formula	system	functional	result
acetone adsorbed on bare NiAl(110)	undissociated, 1.08 molecules/nm²	vdW-DF2	shortest bond from adsorbate C to surface Ni 2.02 Å
COH adsorbed on Ni(111)	-	rev-vdW-DF2	shortest C–Ni bond length between adsorbate and surface 1.84 Å; d(C–O) in the adsorbate 1.33 Å; d(O–H) in the adsorbate 0.98 Å
CH3C(CH2)NCHCNC adsorbed at the Ni-terminated (100) face of δ-Ni2Si, with axes b < a < c	-	rev-vdW-DF2	shortest C–Ni bond length between adsorbate and surface 1.90 Å; shortest N–Si bond length between adsorbate and surface 1.95 Å; shortest N–Ni bond length between adsorbate and surface 2.18 Å; length of the longest C-N bond within the adsorbed species 1.43 Å; r_max(C–C), adsorbate-internal bonds 1.50 Å